Task: estimate the r2SCAN result for Sc4BBr2Cl3 (space group C2/m, #12).
Answer: reflectance (λ = 450 nm) 16 %, reflectance (λ = 550 nm) 26 %, reflectance (λ = 633 nm) 31 % and reflectance (λ = 650 nm) 30 %

Q: What does r2SCAN give for CaNiAs (space group P63/mmc, #194)?
A: The reflectance (λ = 450 nm) is 42 %, the reflectance (λ = 550 nm) is 38 %, the reflectance (λ = 633 nm) is 52 % and the reflectance (λ = 650 nm) is 55 %.